Calculated properties

r2SCAN meta-GGA predicts that a (001)-oriented Ti$_2$IrRh surface in Cmcm, orthorhombic (4.3 Å film) has a DOS within ~0.2 eV of E$_F$ of 0.886 states/eV per atom.
r²SCAN+rVV10 gives a 2D sheet of MnSnSe$_4$ in P2/m, monoclinic (1 layer) an energy of cleavage of 0.29 J/m².
PET-MAD-S 1.6 (machine-learned potential) gives AgHg$_2$InS$_4$ in I$\bar{4}$2m, tetragonal a V/N of 25.3 A^3/atom.
HSE06 hybrid DFT predicts that a (11$\bar{2}$0)-oriented ordered Mg$_{0.5}$Cd$_{0.5}$Te surface in R3m, rhombohedral (11.4 Å film) has an ionization potential of 5.98 eV.
r2SCAN meta-GGA predicts that the (010) surface of GaAl2As2Sb in Imm2 (18.5 Å film) has an EA of 4.01 eV.
r²SCAN+SOC predicts that the (010) surface of TlHfS2F in P21/m (7.3 Å film) has an EA of 3.51 eV.
r2SCAN meta-GGA predicts that a (001)-oriented BaAgI$_3$ surface in C2/m, monoclinic (20.3 Å film) has a theoretical lowest direct bandgap of 3.276 eV.
DFT (PBEsol) gives BaFe2F8 in C2 a lattice parameter along the a axis of 13.77 angstrom, a cell parameter along the b axis of 4.673 angstrom and a lattice parameter c of 4.746 angstrom.
N12 predicts that the (100) surface of Hf2Rh2In in P4/mbm (3.8 Å film) has a workfunction of 3.94 eV.
DFT (PBEsol) gives Ta substituting for Np in NpH2 in Fm-3m (1 in 16) (remark: not the ground state) a DOS within ~0.4 eV of E$_F$ of 1.410 states/eV per atom, a DOS spin polarization near E$_F$ of 76.76 %, a total magnetic moment per cell of 57.52 μB and a largest single-site spin moment (m$_{max}$) of 2.901 μB.
DFT (PBEsol) gives a substitutional Cu impurity at the Ni site (Cu$_\text{Ni}$) (6-fold site) in MnNi$_5$Se$_8$ in I$\bar{4}$m2, tetragonal (1 in 10) a DOS within ~0.4 eV of E$_F$ of 0.632 states/eV per atom, a DOS spin polarization near E$_F$ of -8.56 %, a total magnetic moment per cell of 1.488 μB and a largest single-site spin moment (m$_{max}$) of 1.706 μB.
DFT (PBEsol) predicts that a (100)-oriented Mg$_2$ScZn surface in I4/mmm, tetragonal (9.0 Å film) has a surface formation energy of 1.14 J/m².
r2SCAN meta-GGA predicts that a neutral missing Ga atom (V$_\text{Ga}$) in Y$_2$Co$_2$Ga in P4/mbm, tetragonal (30-atom cell, from the pure elements) has a formation enthalpy of 2.31 eV.
r2SCAN meta-GGA predicts that ordered Mg$_{0.5}$Cd$_{0.5}$S in Cm, monoclinic has a Hill-averaged shear modulus G$_H$ of 18.94 GPa, a Young's modulus (Voigt–Reuss–Hill average) of 51.44 GPa, a Poisson's ratio (Hill) of 0.358, an aggregate compressional wave velocity V$_P$ of 4.960 km s⁻¹, a transverse elastic wave velocity in the polycrystal of 2.332 km s⁻¹ and a Debye temperature from elastic constants of 271.1 K.
r²SCANh gives a substitutional Gd impurity at the W site (Gd$_\text{W}$) in Ba$_3$W$_2$O$_9$ in R$\bar{3}$c, rhombohedral (1 in 4) (remark: doubtful) a theoretical widest DOS gap near the Fermi level E$_F$ of 2.147 eV.
HSE06 hybrid DFT gives NiAu$_2$Sn$_4$ in C2/m, monoclinic (remark: doubtful: it includes the strain energy of another functional's geometry) a formation energy from the elements of -0.16 eV atom⁻¹.
r2SCAN meta-GGA predicts that a substitutional Nb impurity at the In site (Nb$_\text{In}$) (site 2 of 2) in monoclinic InVO$_4$ in C2/m, monoclinic (1 in 4) has a total magnetic moment per cell of 2 μB and a largest single-site spin moment (m$_{max}$) of 0.592 μB.
HSE06 hybrid DFT predicts that a (11$\bar{2}$0)-oriented ordered Mg$_{0.4}$Zn$_{0.6}$Se$_{0.8}$Te$_{0.2}$ surface in R3m, rhombohedral (6.2 Å film) has a theoretical bandgap energy of 3.05 eV.
HISS predicts that Ga8PAs4Sb3 in R3m has a theoretical widest DOS gap near the Fermi level E$_F$ of 0.387 eV and a theoretical energy gap between occupied and unoccupied states of 0.387 eV.
TASK gives a thin film exposing the (001) face of ZrS$_2$ (about 13 Å thick) an EA of 4.89 eV.
DFT-LDA predicts that Zr2N2O in C2/m has a theoretical lowest direct bandgap of 1.953 eV.
MACE-MPA-0 (machine-learned potential) gives ordered Sc$_2$Hf$_{0.5}$Ti$_{0.5}$NbGe$_2$ in I$\bar{4}$2m, tetragonal a formation energy from the elements of -0.67 eV atom⁻¹.
r²SCAN+SOC predicts that a (001)-oriented Ti$_4$PdS$_8$ surface in I$\bar{4}$m2, tetragonal (9.9 Å film) (remark: doubtful: it includes the strain energy of another functional's geometry) has a surface formation energy of 0.36 J/m².
DFT (PBEsol) gives a (10$\bar{1}$0)-oriented C14 Laves phase UNi$_2$ surface (8.4 Å film) a net magnetic moment μ of 0.49 μ_B/atom.